Simulation summary

With ωB97M-V//ωB97X-D3(BJ), we obtain for loss of neutral AsH₃ from SnH₂(AsH₃)⁻ to form SnH₂⁻ in the gas phase (remark: not checked against measurements) a fragmentation energy at 0 K of 0.10 eV.
With CCSD(T)//PBE0-D3(BJ), we obtain for the gas-phase reaction GeI4 + H2S → GeI3(SH) + HI (remark: not checked against measurements; the barrier from the reactants' complex may be much higher) a single-step enthalpy barrier at 298 K from separated reactants of 137.6 kJ mol⁻¹.
Calculations on NMe3 adsorbed on a free monolayer of MoS2 (coverage 0.72 per nm², intact) with ωB97M-V//r2SCAN+rVV10 (remark: not checked against measurements) yield an adsorption energy (negative if bound) of -0.55 eV.
Calculations on a Ga atom (neighbours O at 1.82, 1.85 and 1.87 Å; H at 1.55 Å; nearest metal Ga at 3.10 Å; 1.55 Å from the defect) at an O vacancy holding two H (charge 0; as two H on metals; the missing O was bonded to 2 Ga and 2 Zn; nearest metals Zn at 1.8 Å, Ga at 2.0 Å, Ga at 2.1 Å, Zn at 2.3 Å and Ga at 3.3 Å) in amorphous Ga-Zn oxide (Ga:Zn = 5:1) with HSE06 on r2SCAN geometries (remark: such values missed their lab check; a learned potential made the glass) yield a C_Q(⁷¹Ga) of 26.7 MHz and an asymmetry parameter of the nuclear quadrupole interaction of 0.49.
With r2SCAN+rVV10, we obtain for Ba/Ta co-substituted anatase TiO₂ with 1 Ba and 2 Ta on the Ti sublattice per 8 f.u. (most stable configuration found, fully relaxed cell, P2 symmetry) (remark: not checked against measurements) a Ta effective coordination number of 5.9, a greatest distance of any Ta atom from its ideal site of 0.34 angstrom, an average bond length at the Ba sites of 2.598 angstrom, a smallest nearest-neighbor distance around Ba of 2.558 angstrom, a Ba effective coordination number of 6 and a greatest distance of any Ba atom from its ideal site of 0.10 angstrom.
With RPBE, we obtain for Heusler Ni₂TaAl (remark: not checked against measurements; the lattice has imaginary phonons at 295 K in one or more functionals) a λ_e-ph of 0.797, a transport lambda from the Eliashberg transport spectral function, 2∫α²_trF(ω)/ω dω of 0.887 and a logarithmic mean phonon energy, ω_log of 8.06 meV.
With RPBE//r2SCAN+rVV10, we obtain for the etch step *TiF + HF(g) → *TiF-F + H (on 1 O) (HF splitting its H-F bond; once the site has reacted with 1 HF) on adsorbate-free anatase TiO₂(101) (periodic surface cell, 1.16 nm² in area) (remark: not checked against measurements) an activation energy from the adsorbed state of 0.62 eV, a saddle-point energy relative to the separated reactants of 0.40 eV and a reverse barrier of 0.04 eV.
With RPBE, we obtain for a 6-atom Ta cluster on bare TaC(100) (unreacted with the surface) (remark: the same calculation in r2SCAN+rVV10 missed its lab check; a larger cell may hold a lower, longer shape) an energy of the heaped or upright form less the flat-lying form of 1.13 eV.
Calculations on surface-bound SiHCH₃ on silicon-terminated tetragonal WSi₂(112) with RPBE//rev-vdW-DF2 (remark: the same calculation in rev-vdW-DF2 missed its lab check) yield a formation energy w.r.t. CH₄(g) + SiH₄(g) + H₂(g) of 0.10 eV.
Calculations on gaseous Ta(GeH3)Cl4 (name: tetrachloro(germyl)tantalum) with binary-encounter-Bethe (BEB) theory on Hartree-Fock orbitals with an ωB97M-V threshold (remark: not checked against measurements; Hartree-Fock's electronic state may differ from DFT's) yield an electron-impact ionization rate constant (Maxwellian EEDF, T_e = 2 eV) of 3.6e-16 m³/s, an electron-impact ionization rate constant (Maxwellian EEDF, T_e = 3 eV) of 3.4e-15 m³/s, an electron-impact ionization rate constant (Maxwellian EEDF, T_e = 5 eV) of 2.5e-14 m³/s and an electron-impact ionization rate constant (Maxwellian EEDF, T_e = 10 eV) of 1.4e-13 m³/s.
With LAK ΔSCF on r2SCAN geometries, we obtain for a Zn atom (neighbours O at 1.93, 1.96 and 1.98 Å; H at 1.80 Å; nearest metal Zn at 2.71 Å; 1.8 Å from the defect) at an O vacancy holding one H (charge +1; as H on metal; the missing O was bonded to 1 In, 1 Ga and 2 Zn; nearest metals Zn at 2.1 Å, Ga at 2.1 Å, In at 2.1 Å, Zn at 2.3 Å and Zn at 3.3 Å) in a-InGaZnO₄ (remark: not checked against measurements; a learned potential made the glass; without the cell's charged background, about 0.2 eV higher per unit of positive charge) an E_B(Zn 2p) − ⟨E_B(Zn 2p, defect-free film)⟩ of 0.07 eV.
Calculations on diffusion of the pair of substitutional Si and a vacancy on Ti sites along the Σ5 (210)[001] symmetric tilt grain boundary in rock-salt TiN with DFT (PBEsol) (remark: not checked against measurements; not relaxed in its magnetic state) yield a migration energy barrier in the [001] direction of 3.42 eV, a minimum migration barrier over directions, relative to the bulk value of -0.55 eV and a migration barrier in the easiest direction minus the bulk's, plus the segregation energy of -1.64 eV.
With rev-vdW-DF2//r2SCAN+rVV10, we obtain for the reaction MoO2Cl2 → MoO2Cl2* (between the inhibitors) at a full inhibitor layer of butylamine (bound by BuNH2 → C4H10N* + ½ H2; 5.9 per nm²) on clean Mo(110) (1.54 nm² of surface per supercell) (remark: not checked against measurements; the adsorbed precursor is ionized, so this holds only at about one per cell; the inhibitors move aside, over an unknown barrier; the top may be a constrained point on the way into the layer) an activation barrier from the adsorbed state of 2.34 eV.
Calculations on the reaction CF3COOH → O2CCF3* + H* on amorphous Al₂O₃ with 7.2 OH per 100 Å² of surface (cell footprint 1.11 nm², gas pressure set to 10 Pa) with transition-state theory on HSE06-D3(BJ)//r2SCAN+rVV10 (remark: r2SCAN+rVV10 missed its lab check on sticking probabilities; one patch of a glass that a learned potential made; other bonds change too; the slab has a lower form; with estimated vibrations) yield a base-10 logarithm of the unimolecular rate constant from the adsorbed state in s⁻¹ at 250 °C of 11.7.
With harmonic transition-state theory on optB88-vdW//rev-vdW-DF2, we obtain for the fragmentation of surface-bound CCCCC into surface-bound CCCC and a carbon adatom on the silicon-terminated (011) face of MnP-type RhSi (axes chosen so that b < a < c) (remark: the same calculation in rev-vdW-DF2 missed its lab check on barriers) a log10 of the rate constant of the forward reaction in s⁻¹ at 200 °C of -6.0, a log10 of the rate constant of the forward reaction in s⁻¹ at 300 °C of -2.6, a log10 of the rate constant of the forward reaction in s⁻¹ at 400 °C of -0.2 and a log10 of the reverse rate constant in s⁻¹ at 300 °C, per site at unit coverages of 3.6.
Calculations on the AlCl + Br channel of gas-phase AlClBr dissociation with PBE0-D3(BJ)//ωB97X-D3(BJ) (remark: not checked against measurements) yield a BDE(0 K) of 2.47 eV.